Calculated properties

optB88-vdW//rev-vdW-DF2 run on cyclo[CH2CHCHCHCHCH]* → C6H6* + H* on Ru(0001) (remark: not checked against measurements) finished: reaction energy with each species adsorbed separately = -0.53 eV
r²SCAN+rVV10 run on methyl-terminated amorphous SiO2 with residual OH (2.8 Si-CH3 and 1.4 OH per nm²), a model of SiOCH, reaction Ru(dmbd)(CO)3 → Ru(dmbd)(CO)2* + CO (Ru(dmbd)(CO)3 = tricarbonyl(2,3-dimethylbutadiene)ruthenium) at a full inhibitor layer of acetic acid (bound by AcOH + OH* → C2H3O2* + H2O; 0.7 per nm²), 1.45 nm² cell (remark: not checked against measurements; one patch of a glass that a learned potential made; the slab may have a lower form) finished: reaction energy before product desorption, relative to the separated reactants = 1.00 eV, energy of the separated products relative to the separated reactants = 1.22 eV
rev-vdW-DF2 run on MoF(a) → Mo(a) + F(a) dissociation step on the Mo(111) facet (remark: this method puts whole depositions too far uphill) finished: reaction energy with each species adsorbed separately = 0.30 eV